Computed values

When the (21-30) surface of BaTaS3 (P63/mmc, #194) (half a plane of S termination above S (out of BaS), Ba (out of BaS), half a plane of S and 2 Ta) is calculated with r²SCAN, the work function φ is 3.58 eV. We ran r²SCAN on the (100) surface of NbCoB2 (Pnma, #62) (1.5 Co (out of 2 Co) termination above Nb) and found that its work function φ is 4.45 eV. When the (001) surface of BaPd2Sb2 (I4/mmm, #139) (Ba termination above Sb) is calculated with r²SCAN+rVV10, the work function φ is 1.90 eV. When the (001) surface of BaAs2 (Pc, #7) (Ba termination above BaAs) is calculated with r²SCAN+rVV10, the work function φ is 3.08 eV. When the (100) surface of CoSi2 (cobalt disilicide) (Cmce, #64) (Co termination above 2 Si) is calculated with r²SCAN, the work function φ is 3.93 eV. In experiments on CoSi2 (Fm-3m), the work function is 4.4 eV. When the (001) surface of ScNi2Si2 (I4/mmm, #139) (Sc termination above Si) is calculated with r²SCAN, the work function φ is 3.18 eV. When the (111) surface of YPd2Sb (Fm-3m, #225) (half a plane of Sb termination above Pd) is calculated with r²SCAN, the work function φ is 4.61 eV. We ran r²SCAN on the (0001) surface of Zr3C (R-3m) (ending in Zr over C) and found that its work function φ is 4.55 eV. When the (001) surface of NiIr (C2/m, #12) (Ni termination above Ir) is calculated with r²SCAN, the work function φ is 4.65 eV. We ran r²SCAN on the (100) surface of Heusler ScCu2Ga (Fm-3m) (ending in half a plane of Cu over ScGa) and found that its work function φ is 4.21 eV. We ran r²SCAN on the (130) surface of Ti3AlN (Cmcm, #63) (Al termination above 3 Ti) and found that its work function φ is 3.94 eV. We ran r²SCAN on the (10-11) surface of Sc4RuCu2Ga (R-3m, #166) (half a plane of Ga termination above Sc) and found that its work function φ is 3.55 eV. We ran r²SCAN on the (100) surface of Cr2VTe4 (C2/m, #12) (Te termination above Cr) and found that its work function φ is 5.04 eV. We ran r²SCAN on the (100) surface of Ir2MnGa (Fm-3m) (ending in MnGa over 2 Ir) and found that its work function φ is 3.00 eV. When the (11-21) surface of TaFeB (P-62m, #189) (2 B termination above 2 Ta) is calculated with r²SCAN, the work function φ is 4.56 eV. When the (001) surface of La2Al2Ge3 (C2/m, #12) (La termination above Ge) is calculated with r²SCAN, the work function φ is 2.40 eV. When the (110) surface of Ag2MnAlSe4 (I-4) (ending in Se over AgMn) is calculated with r²SCAN+rVV10, the work function φ is 5.76 eV. We ran r²SCAN on the (0001) surface of Hf3Nb2Ga3 (P63/mcm, #193) (Hf3Ga3 termination above 2 Nb) and found that its work function φ is 4.25 eV. When the (111) surface of cubic Laves phase YRh2 (Y termination above 3 Rh) is calculated with r²SCAN, the work function φ is 2.28 eV. When the (111) surface of AmSb (americium antimonide) (Fm-3m, #225) (half a plane of Sb termination above Am) is calculated with r²SCAN+rVV10, the work function φ is 4.77 eV. We ran r²SCAN on the (111) surface of PtCu2Zn (P4/mmm, #123) (PtCu2Zn termination above PtCu2Zn) and found that its work function φ is 4.91 eV. When the (100) surface of B2 YAg (Y termination above Ag) is calculated with r²SCAN, the work function φ is 3.25 eV. When the (110) surface of Sc8C2N3 (C2/m) (ending in 2 Sc over CN) is calculated with r²SCAN, the work function φ is 3.16 eV. When the (11-21) surface of ScAgGe (P-62m) (ending in 2 Ge over 2 Sc) is calculated with r²SCAN, the work function φ is 4.31 eV.